double perovskite UMgSr<sub>2</sub>O<sub>6</sub>; r²SCAN shifted to the HSE06 gap; optical absorption edge at 1 μm⁻¹ (direct transitions only): 4.91 eV; theoretical energy difference ΔE (absorption onset minus band gap): 0.87 eV; optical absorption edge at 10 μm⁻¹ (direct transitions only): 5.01 eV; direct absorption coefficient at 589 nm: 0.00 per μm; ideal solar cell efficiency η (thickness L = 0.5 μm, direct absorption): 0.0 %
Ni<sub>3</sub>CaCs<sub>4</sub>F<sub>12</sub> in R-3m; r²SCAN+U shifted to the HSE06 gap; optical absorption edge at 1 μm⁻¹ (direct transitions only): 6.58 eV; theoretical energy difference ΔE (absorption onset minus band gap): 0.24 eV; optical absorption edge at 10 μm⁻¹ (direct transitions only): 7.94 eV; direct absorption coefficient at 589 nm: 0.00 per μm; ideal solar cell efficiency η (thickness L = 0.5 μm, direct absorption): 0.0 %
MnCdRbCl<sub>5</sub> in C2/c; r²SCAN+U+rVV10 shifted to the HSE06 gap; optical absorption edge at 1 μm⁻¹ (direct transitions only): 4.75 eV; theoretical energy difference ΔE (absorption onset minus band gap): 0.23 eV; optical absorption edge at 10 μm⁻¹ (direct transitions only): 5.41 eV; direct absorption coefficient at 589 nm: 0.00 per μm; ideal solar cell efficiency η (thickness L = 0.5 μm, direct absorption): 0.0 %
RbH3 in R3m; r²SCAN shifted to the HSE06 gap; optical absorption edge at 1 μm⁻¹ (direct transitions only): 4.52 eV; theoretical energy difference ΔE (absorption onset minus band gap): 0.14 eV; optical absorption edge at 10 μm⁻¹ (direct transitions only): 4.52 eV; direct absorption coefficient at 589 nm: 0.00 per μm; ideal solar cell efficiency η (thickness L = 0.5 μm, direct absorption): 0.0 %